Simulation summary

Compound & Symmetry & Case & Theory & Remark & Result \\
\hline
Ti$_{6}$PtSn$_{2}$ & P-62m, #189 & Pt$_{\mathrm{Ti}}^{0}$ (14-fold site), supercell of 27 atoms & r2SCAN meta-GGA & - & largest displacement of a host atom 0.102 angstrom \\
Au$_{4}$Cu & I4/m, #87 & (100) face, 6.4 Å slab & HSE06 hybrid DFT & - & computed energy band gap 0.00 eV \\
ZrPd2In & Fm-3m & (110) surface, 9.2 Å film & r2SCAN meta-GGA & - & ⟨d$_{NN}$⟩ 2.751 angstrom; slab thickness between the outermost nuclei 7.081 angstrom; minimum atomic pair distance r$_{min}$ 2.713 angstrom \\
Na2TlPS4 & I-42m & - & PBE0 & - & computed maximum gap around the Fermi energy 4.416 eV; computed occupied-unoccupied gap 4.416 eV \\
SrPd4Si & Pmma & neutral Si vacancy, 24-atom cell & HSE06 hybrid DFT & - & electronic density of states near the Fermi level (within about 0.4 eV) 0.325 states/eV per atom \\
Ba$_{2}$CuN$_{2}$ & I4/mmm, #139 & V$_{\mathrm{Cu}}^{0}$, supercell of 25 atoms & DFT-LDA & - & electronic density of states near the Fermi level (within about 0.4 eV) 0.751 states/eV per atom \\
TiRhCu & I4mm, #107 & (110) face, 8.9 Å slab & vdW-DF3-opt2 & doubtful: it includes the strain energy of another functional's geometry & surface energy per unit area 2.06 J/m^2 \\
W$_{5}$Mo$_{3}$ & R32, #155 & (10-10) face, 4.1 Å slab & HISS & doubtful: it includes the strain energy of another functional's geometry & surface energy per unit area 3.81 J/m^2 \\